First-principles data

Calculations on gaseous Cr(CO)4(PMe3) (name: tetracarbonyl(trimethylphosphine)chromium) with B2GP-PLYP-D3(BJ)//ωB97X-D3(BJ) (remark: not checked against measurements; the double hybrid and the other functionals disagree; a ground state's spin is unsure; spin-contaminated; this method's vertical and adiabatic electronic energies are in an impossible order, so at least one is poor) yield an IE_ad of 8.39 eV.
Calculations on gaseous Co(acac)(C4H6) (name: (acetylacetonato)(butadiene)cobalt) with r2SCAN-D4//ωB97X-D3(BJ) (remark: not checked against measurements; a ground state's spin is unsure) yield an IE_ad of 6.80 eV, an adiabatic electron affinity of 0.22 eV and a vertical detachment energy of the anion of 1.40 eV.
With ωB97M-V//ωB97X-D3(BJ), we obtain for gaseous ZrCl2(dmae) (name: dichloro(2-dimethylaminoethoxo)zirconium) (remark: not checked against measurements) an IE_ad of 5.70 eV.
With ωB97M-V//ωB97X-D3(BJ), we obtain for gaseous YCl(OtBu) (name: (tert-butoxo)chloroyttrium) (remark: not checked against measurements) an IE_ad of 5.82 eV.
Calculations on gaseous TeH(NEt2) (name: (diethylamido)hydridotellurium) with r2SCAN-D4//ωB97X-D3(BJ) (remark: not checked against measurements; the ion is at best metastable) yield an IE_ad of 7.04 eV.
Calculations on gaseous Mn2(CO)10 (name: dimanganese decacarbonyl) with PBE0-D3(BJ)//ωB97X-D3(BJ) (remark: the double hybrid and the other functionals disagree) yield an IE_ad of 7.87 eV.
Calculations on gaseous WCl4(NEt2) (name: tetrachloro(diethylamido)tungsten) with ωB97M-V//ωB97X-D3(BJ) (remark: not checked against measurements) yield an IE_ad of 7.83 eV.
With ωB97M-V//ωB97X-D3(BJ), we obtain for gaseous AsMe(SiMe3) (name: methyl(trimethylsilyl)arsenic) (remark: not checked against measurements) an AIE (cation rearranges) of 7.17 eV.
With ωB97M-V//ωB97X-D3(BJ), we obtain for gaseous Zr(NCO)(NMe2)2 (name: bis(dimethylamido)(isocyanato)zirconium) (remark: not checked against measurements) an IE_ad of 5.86 eV.
Calculations on gaseous WCl5(OSiMe3) (name: pentachloro(trimethylsiloxo)tungsten) with B2GP-PLYP-D3(BJ)//ωB97X-D3(BJ) (remark: not checked against measurements; the ion is at best metastable) yield an IE_ad of 9.42 eV.
With ωB97M-V//ωB97X-D3(BJ), we obtain for gaseous TeCl(NMe2) (name: chloro(dimethylamido)tellurium) (remark: not checked against measurements; the ion is at best metastable) an IE_ad of 7.88 eV.
With B2GP-PLYP-D3(BJ)//ωB97X-D3(BJ), we obtain for gaseous Cu(thd)2 (name: bis(2,2,6,6-tetramethyl-3,5-heptanedionato)copper) (remark: not checked against measurements; a ground state's spin is unsure) an IE_ad of 7.66 eV.
Calculations on gaseous MoF5(SH) (name: pentafluoro(sulfanyl)molybdenum) with ωB97M-V//ωB97X-D3(BJ) (remark: not checked against measurements; unsure, as CCSD(T) disagrees) yield an AIE (cation rearranges) of 9.70 eV.
With PBE0-D3(BJ)//ωB97X-D3(BJ), we obtain for gaseous AlMe2(NC4H8) (name: dimethyl(pyrrolidino)aluminium) (remark: not checked against measurements) an IE_ad of 7.27 eV.
Calculations on gaseous SeH(NHtBu) (name: (tert-butylamido)hydridoselenium) with ωB97M-V//ωB97X-D3(BJ) (remark: not checked against measurements; the ion is at best metastable) yield an IE_ad of 7.71 eV.
With ωB97M-V//ωB97X-D3(BJ), we obtain for gaseous BMe2(NiPr2) (name: (diisopropylamino)dimethylborane) (remark: not checked against measurements) an IE_ad of 7.88 eV.